With B3LYP-D4/C-PCM with 12 explicit outer waters, we obtain for aqueous [Ag(C2H7NO)(H2O)]⁺ (linear, singlet, ligand bound by 1 amine N, protonated at alcohol O; ligand, in any protonation state: ethanolamine) a mean silver–amine nitrogen bond length of 2.144 Å, a d_avg(Ag–OH₂) of 2.180 Å, a count of donated hydrogen bonds to outer-sphere water of 5 and a number of hydrogen bonds donated to the solute by outer-shell water molecules of 2.